Computed values

Task: estimate the r²SCAN result for V₄Rh₄Pd₅ (space group I4/m).
Answer: cell volume per atom 14.1 Å3/atom

Task: estimate the r²SCAN result for Ag₃Mg₂P₅O₁₆ (space group P2/c).
Answer: cell volume per atom 13.1 Å3/atom